Simulation summary

A Ga atom (neighbours O at 1.83, 1.84 and 1.89 Å; H at 1.65 Å; nearest metal Ga at 3.06 Å; 1.65 Å from the defect) at an O vacancy holding two H (charge 0; as two H on metals; the missing O was bonded to 1 In, 1 Ga and 2 Zn; nearest metals Ga at 1.9 Å, Zn at 2.1 Å, Zn at 3.1 Å, In at 3.3 Å and In at 3.4 Å) in amorphous InGaZnO4 (cooled at 270 K/ps) was studied in r2SCAN meta-GGA (remark: such values missed their lab check; a learned potential made the glass; includes a lasting rearrangement of the glass), where its NQCC C_Q for Ga-71 equals 25.3 MHz and its quadrupolar asymmetry parameter ηQ equals 0.46.